First-principles data

We ran N12 on tetragonal Li4 O5 U1 (space group I4/m, no. 87) (+0.75% equibiaxial strain in (001)) and found that its E_strained − E_unstrained is 0.258 meV per atom and its avg. in-plane stress (+ = tension) is 1.136 GPa. When WSnO4 (space group Pnna) (+1.5% shear strain between [001] and [100]) is calculated with PET-OMAD-S+D3(BJ) (machine-learned potential), the E_strained − E_unstrained is 0.601 meV per atom and the σ_shear is 0.912 GPa. We ran MACE-MPA-0 (machine-learned potential) on rhombohedral Co1 O2 Pt1 (space group R-3m, no. 166) (shear strain of +3.38% between the [1-100] and [0001] directions) and found that its E_strained − E_unstrained is 2.045 meV per atom and its σ_shear is 1.815 GPa. We ran DFT-PBEsol on monoclinic Al3 As2 Ga1 P2 (space group Pm, no. 6) (-3% strain applied along the [010] axis) and found that its E_strained − E_unstrained is 7.467 meV per atom and its stress along the uniaxial loading direction (positive for tension) is -3.748 GPa. When trigonal C1 Ge4 Si7 (space group P3m1, no. 156) (+1.5% biaxial strain in (0001), no Poisson relaxation) is calculated with HISS, the E_strained − E_unstrained is 6.561 meV per atom and the avg. in-plane stress (+ = tension) is 3.561 GPa. We ran DFT-PBEsol on tetragonal C4 Ca1 O4 (space group I4_1/amd, no. 141) (+1.6% strain applied along the [100] axis) and found that its E_strained − E_unstrained is 0.894 meV per atom and its stress along the uniaxial loading direction (positive for tension) is 1.526 GPa. When tetragonal Be1 Mg2 Te5 Zn2 (space group I-4m2, no. 119) (uniaxial ε_[110] = -2.4%, ε_⊥ = 0) is calculated with PET-OMAD-S (machine-learned potential), the E_strained − E_unstrained is 3.131 meV per atom and the stress along the uniaxial loading direction (positive for tension) is -1.473 GPa. When trigonal Ir7 Ni2 Rh1 (space group P3m1, no. 156) (-1.5% strain applied along the [0001] axis) is calculated with DFT-r2SCAN, the E_strained − E_unstrained is 3.696 meV per atom and the stress along the uniaxial loading direction (positive for tension) is -6.346 GPa. When cubic Cu3N (+0.8% equibiaxial strain in (110)) is calculated with DFT (LDA), the E_strained − E_unstrained is 0.960 meV per atom and the avg. in-plane stress (+ = tension) is 1.555 GPa. We ran DFT-PBEsol on rhombohedral Hg2 S3 Te1 Zn2 (space group R3m, no. 160) (+1% biaxial strain in (11-20), no Poisson relaxation) and found that its E_strained − E_unstrained is 1.775 meV per atom and its avg. in-plane stress (+ = tension) is 1.301 GPa. When monoclinic Pb7 Se4 Sn1 Te4 (space group Pm, no. 6) (-2.4% equibiaxial strain in (010)) is calculated with rev-vdW-DF2, the E_strained − E_unstrained is 10.45 meV per atom and the avg. in-plane stress (+ = tension) is -2.280 GPa. When tetragonal Ge4 Ir1 Ni4 Pd1 Si2 (space group I4mm, no. 107) (+2.4% equibiaxial strain in (100)) is calculated with MACE-MPA-0 (machine-learned potential), the E_strained − E_unstrained is 8.147 meV per atom and the avg. in-plane stress (+ = tension) is 3.794 GPa. We ran DFT-r2SCAN on monoclinic Se2 Si1 (space group P2_1/c, no. 14) (uniaxial ε_[010] = -3%, ε_⊥ = 0) and found that its E_strained − E_unstrained is 2.878 meV per atom and its stress along the uniaxial loading direction (positive for tension) is -1.142 GPa. We ran PET-OMat-S (machine-learned potential) on rhombohedral Co3 Ni4 (space group R3, no. 146) (shear strain of +3% between the [1-100] and [0001] directions) and found that its E_strained − E_unstrained is 2.649 meV per atom and its σ_shear is 2.646 GPa. When orthorhombic Pb1 Se2 Sn1 (space group Amm2, no. 38) (-1% strain applied along the [010] axis) is calculated with rev-vdW-DF2, the E_strained − E_unstrained is 0.509 meV per atom and the stress along the uniaxial loading direction (positive for tension) is -0.511 GPa. We ran CHGNet 0.3.0 (machine-learned potential) on NaLiMgZrSe4 (space group P2/m) (-1.5% uniaxial strain along [100]) and found that its E_strained − E_unstrained is 0.556 meV per atom and its stress along the uniaxial loading direction (positive for tension) is -0.537 GPa.